Computed values

* diarsenic trioxide [P2<sub>1</sub>/c, No. 14]: HSE06@PBE calculated electronic band gap 4.48 eV [observed: As2O3 (phase not stated): band gap 4.0 eV]
* NbMoSe<sub>4</sub>, Ga<sub>Nb</sub> center in a sheet, doped with 25% gallium: SCAN density of states N(E) averaged over approximately E<sub>F</sub> ± 0.4 eV 0.382 states/eV per atom
* HfSi<sub>2</sub>N<sub>4</sub> [Pm, No. 6]: PBE (remark: doubtful) harmonic average of the effective mass of holes over crystal directions 1.664 m₀
* (10-10) cinnabar-type mercuric telluride surface, t<sub>film</sub> = 14.9 Å: PBE mean nearest-neighbour (NN) spacing 2.749 Å, extent of the slab's atomic coordinates along the surface normal 14.58 Å, minimum interatomic distance 2.703 Å
* (11-20) TiCrC<sub>2</sub> surface [R-3m, No. 166], t<sub>film</sub> = 8.8 Å: optB86b-vdW (remark: doubtful) workfunction 4.61 eV
* PbSe [Cmcm], sheet, 3 layers: HSE06@PBE ionization potential 4.78 eV
* Cd2AsP3 [C2]: PBEsol (remark: doubtful) harmonic average of the effective mass of holes over crystal directions 0.637 m₀
* Ga<sub>2</sub>SbAs [Pmm2, No. 25], -0.8% in-plane biaxial strain, (100)-oriented (pseudocubic {110}): r2SCAN calculated largest gap near E<sub>F</sub> 0.325 eV, calculated energy gap between occupied and unoccupied states 0.325 eV [observed: unstrained GaAs0.5Sb0.5 (alloy, F-43m): band gap 0.81 eV]
* BaFe2S4 [I4/m], (100) surface, 3.6 Å film: RPBE (remark: doubtful) workfunction 4.20 eV
* Nb<sub>4</sub>BCP<sub>2</sub> [P-3m1, No. 164]: PBE density of states N(E) averaged over approximately E<sub>F</sub> ± 0.4 eV 0.268 states/eV per atom
* In2GaN3 [Cmc21]: LDA formation enthalpy -0.39 eV per atom
* Cr3Si [Pm-3n], V substituting for Cr, 1 in 24: PET-OMat-S (machine-learned potential) substitution energy -0.32 eV
* (110) NbZrCN surface [P4/mmm, No. 123], t<sub>film</sub> = 6.7 Å: r2SCAN density of states N(E) averaged over approximately E<sub>F</sub> ± 0.2 eV 0.414 states/eV per atom
* WMo3Si8 [C2/m], neutral Si vacancy (site 2 of 4), 36-atom cell, from the pure elements: r2SCAN defect formation energy 3.01 eV
* gold monobromide [Fddd, No. 70], S<sub>Br</sub> center, +2% equibiaxial strain parallel to (110), S doping level 25%: HSE06+D3(BJ) calculated largest gap near E<sub>F</sub> 1.503 eV, calculated energy gap between occupied and unoccupied states 1.067 eV, net spin magnetisation per cell 1 μ_B, largest single-site spin moment (m<sub>max</sub>) 0.463 μ_B
* AlB2-type CaGa2 [P6/mmm], (11-20) surface, 8.6 Å film: PBEsol density of states N(E) averaged over approximately E<sub>F</sub> ± 0.2 eV 0.825 states/eV per atom
* (10-10) ZrTaC<sub>2</sub> surface [R-3m, No. 166], t<sub>film</sub> = 5.6 Å: PBE surface formation energy 3.46 J/m^2
* WMoTe<sub>4</sub> [Pmn2<sub>1</sub>, No. 31], two-dimensional (2D) nanosheet, thickness of 2 layers: optB86b-vdW density of states N(E) averaged over approximately E<sub>F</sub> ± 0.2 eV 0.237 states/eV per atom
* (010) SnSiO<sub>4</sub> surface [Cmmm, No. 65], t<sub>film</sub> = 16.1 Å: PET-OMAD-S (machine-learned potential) surface formation energy 1.30 J/m^2
* VTaO4 [I-4m2], (100) surface, 7.7 Å film: PBEsol magnetic moment 0.33 μB/atom
* SnCSi [P3m1, No. 156]: TPSS calculated energy gap between occupied and unoccupied states 0.000 eV
* ZrSiC2 [R3m], (11-20) surface, 9.9 Å film: PBE0@PBE electron affinity (EA) 2.19 eV
* cesium trichlorochromate(II) [C2/m, No. 12], (100) face, t<sub>film</sub> = 6.2 Å: r2SCAN (remark: not the ground state) magnetic moment 0.80 μB/atom
* Ti<sub>2</sub>NbN<sub>3</sub> [I4/mmm, No. 139]: PBEsol volume 9.7 A^3/atom
* Nb2Se3 [P21/m], (010) surface, 5.2 Å film: r2SCAN electron affinity (EA) 4.45 eV
* BaCaNb<sub>2</sub>O<sub>6</sub> [Amm2, No. 38], neutral Vac<sub>O</sub> center (6-fold site), supercell size: 30 atoms, reference: pure elements: SevenNet-l3i5 (machine-learned potential) defect formation energy 5.96 eV
* lithium indium ditelluride [P3m1, No. 156], neutral Vac<sub>In</sub> center, 36-atom host supercell: PBE calculated largest gap near E<sub>F</sub> 0.304 eV, calculated energy gap between occupied and unoccupied states 0.000 eV [observed: undoped LiInTe2 (chalcopyrite, I-42d): band gap 1.46 eV]
* GeSb<sub>2</sub>Se<sub>2</sub>Te<sub>2</sub> [R3m, No. 160]: rev-vdW-DF2 (remark: doubtful: the gap is so narrow that the bands may be inverted) harmonic average of the effective mass of holes over crystal directions 0.155 m₀
* (100) TaZrCu surface [I4mm, No. 107], t<sub>film</sub> = 4.3 Å: PBE workfunction 3.46 eV
* (010) WMoGeSi<sub>3</sub> surface [Amm2, No. 38], t<sub>film</sub> = 9.1 Å: vdW-DF-cx (remark: doubtful: it includes the strain energy of another functional's geometry) surface formation energy 2.49 J/m^2
* (11-20) MgZnSe<sub>2</sub> surface [R3m, No. 160], t<sub>film</sub> = 6.1 Å: SevenNet-l3i5+D3(BJ) (machine-learned potential) surface formation energy 0.66 J/m^2
* PtPdSi<sub>2</sub> [Pmc2<sub>1</sub>, No. 26]: PET-OMAD-S (machine-learned potential) volume 14.7 A^3/atom